According to DFT-r2SCAN, the (130) facet of AlN (aluminum nitride) (Pmn2$_1$, no. 31) has a surface formation energy of 2.5 J/m2.

According to r2SCAN+rVV10, the (021) facet of Na$_2$InAlGe$_4$ (sodium indium aluminum germanide) (Cc, no. 9) has a surface formation energy of 0.8 J/m2.

At the DFT-r2SCAN level, the (20$\bar{1}$) facet of GdAu$_3$O$_6$ (gadolinium gold oxide) (C2/c, no. 15) shows a surface formation energy of 1.2 J/m2.

According to DFT-r2SCAN, the (0001) facet of Co$_4$Al$_2$O$_9$ (cobalt aluminum oxide) (P$\bar{3}$c1, no. 165) (ISPIN = 1) has a surface formation energy of 2.2 J/m2.

At the DFT-r2SCAN level, the (105) surface of MnAlSi (I4mm) (no spin) (remark: may be polar) shows a surface formation energy of 2.4 J/m2.

According to DFT-r2SCAN, the (102) facet of HfZrSb (hafnium zirconium antimonide) (Pnma, no. 62) has a surface formation energy of 1.6 J/m2.

At the DFT-r2SCAN level, the (010) surface of V2Ni2Ga2Ge7 (Imm2) (no spin) (remark: may be polar) shows a surface formation energy of 1.0 J/m2.

According to DFT-r2SCAN, the (10$\bar{1}$1) facet of LiGa$_2$ intermetallic (P6$_3$/mmc, no. 194) has a surface formation energy of 0.7 J/m2.

At the r2SCAN+rVV10 level, the (123) facet of Pb$_3$Bi$_2$Te$_6$ (lead bismuth telluride) (Fddd, no. 70) shows a surface formation energy of 0.4 J/m2.

At the DFT-PBEsol level, the (118) facet of TiCuAl$_4$ intermetallic (I4/mmm, no. 139) shows a surface formation energy of 1.3 J/m2.

At the DFT-r2SCAN level, the (211) facet of W$_3$Mo intermetallic (Pm$\bar{3}$n, no. 223) shows a surface formation energy of 3.6 J/m2.

At the DFT-r2SCAN level, the (0001) facet of Co$_2$Be$_6$B (cobalt beryllium boride) (P$\bar{6}$2m, no. 189) (remark: perhaps lowered by a distortion) shows a surface formation energy of 1.8 J/m2.